First-principles data

Calculations on hexagonal CaAl3 [P63/mmc, no. 194] with DFT (r2SCAN) yield a heat of formation of -0.20 eV/atom.
Calculations on cubic SrCaN [F-43m, no. 216] with vdW-DF-cx yield a heat of formation of -0.75 eV/atom.
Calculations on cubic Zr2Ga6H [Fm-3m, no. 225] (spin-restricted) with DFT (r2SCAN) yield a heat of formation of -0.31 eV/atom.
Calculations on monoclinic PbLa2Bi9O2Se7 [Cm, no. 8] with DFT (r2SCAN) yield a heat of formation of -0.93 eV/atom.
With r²SCAN+U+rVV10, we obtain for trigonal Co9ReO4(OH)17 [P3m1, no. 156] a heat of formation of -1.18 eV/atom.
With hybrid DFT (HSE06), we obtain for monoclinic CaAl3BO7 [C2, no. 5] a heat of formation of -3.00 eV/atom.
Calculations on trigonal Tl2MoO4 with DFT (r2SCAN) yield a heat of formation of -1.67 eV/atom.
Calculations on trigonal Na5B6C2N4 [P-3, no. 147] with r²SCAN+rVV10 yield a heat of formation of -0.68 eV/atom.
Calculations on orthorhombic Cs2Sr2HfTi2O8F2 [Fmm2, no. 42] with r²SCAN+rVV10 yield a heat of formation of -3.39 eV/atom.
Calculations on CuMg14BS16 [Cm] with r²SCANh yield a heat of formation of -1.48 eV/atom.
With DFT (r2SCAN), we obtain for monoclinic MoTeO6 [Pc, no. 7] a heat of formation of -1.48 eV/atom.
Calculations on monoclinic CsNa4LiLu8Y2O18 [C2/m, no. 12] with DFT (r2SCAN) yield a heat of formation of -3.25 eV/atom.